We ran HSE06 on an Y₅Bi₄S(110) slab (#87) (6.8 Å slab) and found that its workfunction is 3.77 eV. We ran optB88-vdW on a Fe₂CoAl(110) slab (#216) (4.0 Å slab) and found that its workfunction is 4.64 eV. We ran SG4 on a film, in (010) orientation, of Au₂Zn₂Al (≈14-Å-thick layer, indices in the ordered crystal's lattice basis) and found that its workfunction is 4.33 eV. When a La₄YCu₅(110) slab (#123) (7.5 Å slab) is calculated with r2SCAN+SOC (remark: doubtful: the cells may differ in a second way, such as a distortion that only some of them made, so their differences needn't come from the stated change), the workfunction is 2.93 eV. We ran HSE12s on a film, in (101) orientation, of Zr₅Ga₃ (~7 Å thick, outermost Ga replaced by Si) and found that its workfunction is 3.57 eV. When a HfPdCuIn(110) slab (#216) (6.8 Å slab) is calculated with HSE06, the workfunction is 4.31 eV. We ran LDA on Cl at the Te position (Cl_Te) in a sheet of zirconium monotelluride (ZrTe) (substitution level 1/18) and found that its workfunction is 3.93 eV. When a (100) film of Pd4AgSn (about 8 Å thick (on the ordered crystal's own axes), with Ni for the outermost Pd) is calculated with HSE12 (remark: doubtful), the workfunction is 3.87 eV. We ran HISS on a Mg₄HfAg₅(101) slab (#123) (12.5 Å slab) and found that its workfunction is 3.82 eV. When the (10-10) surface of NiCu2 (P-3m1) (10.8 Å film) is calculated with HSE06, the workfunction is 4.50 eV. We ran r²SCAN on a Hf₂Au₈Zn(001) slab (#71) (12.7 Å slab) and found that its workfunction is 4.27 eV. When a Rh₃Si(101) slab (#140) (10.8 Å slab) is calculated with HSEsol, the workfunction is 4.97 eV. When a Ru₂GeSi(001) slab (#4) (14.3 Å slab) is calculated with PBEsol, the workfunction is 4.64 eV. We ran HSE06 on a film, in (110) orientation, of ZrAg₄ (approximately 14 Å thick, {210} in cubic notation, with copper replacing the outermost silver) and found that its workfunction is 4.68 eV. When a PtNi₃(101̄0) slab (#166) (5.3 Å slab) is calculated with PBEsol, the workfunction is 5.06 eV. When the (100) surface of PdCu5 (Cmmm) (7.3 Å film) is calculated with r2SCAN+SOC, the workfunction is 4.66 eV. When an IrCo₇Ni₂(110) slab (#12) (9.8 Å slab) is calculated with HISS (remark: doubtful), the workfunction is 4.19 eV. When a neutral Sb vacancy (site 2 of 4) in a sheet of Sb4Se3Te3 (20-atom cell) is calculated with PBEsol (remark: doubtful), the workfunction is 4.53 eV. When a K₅LiSb₂(101̄0) slab (#166) (8.6 Å slab) is calculated with HISS, the workfunction is 2.53 eV. When the (100) surface of La3Co (Pnma) (10.4 Å film) is calculated with r2SCAN+SOC, the workfunction is 2.96 eV. We ran r2SCAN+D3(BJ)-ATM on an Ag₂Cu₄Al(112̄0) slab (#160) (5.5 Å slab) and found that its workfunction is 4.17 eV. When a nanosheet of niobium ditelluride (NbTe₂) (#194) (layer count 1) is calculated with rVV10, the workfunction is 4.75 eV. We ran PBEsol on a nanosheet of NbW₂Mo₂S₁₀ and found that its workfunction is 5.85 eV. We ran PBEsol on a Hf₅SnSb₂(101) slab (#140) (10.0 Å slab) and found that its workfunction is 3.97 eV. We ran vdW-DF2 on the (101) surface of La2Y4Sn3O2 (I4/mmm) (4.6 Å film) and found that its workfunction is 2.14 eV. We ran r²SCAN on an Y₂ScAu(100) slab (#44) (5.4 Å slab) and found that its workfunction is 3.31 eV. We ran PBEsol on a SrCuS₂(001) slab (#63) (6.8 Å slab) and found that its workfunction is 4.05 eV. When the (11-20) surface of Nb2W3Mo4 (P-3m1) (8.9 Å film) is calculated with HSEsol, the workfunction is 4.68 eV. We ran HSE06 on a Nb₂CoAl₃(101̄0) slab (#194) (8.9 Å slab) and found that its workfunction is 3.91 eV. When a nanosheet of TaSn₂PtSe₈ (#6) (layer count 1) is calculated with r2SCAN+D3(BJ), the workfunction is 5.29 eV. We ran PBEsol on a Mn₄GaAl₅(100) slab (#12) (11.8 Å slab) and found that its workfunction is 4.55 eV. We ran HSE06 on a Sc₄HfCu₅(101) slab (#123) (9.4 Å slab) and found that its workfunction is 3.64 eV.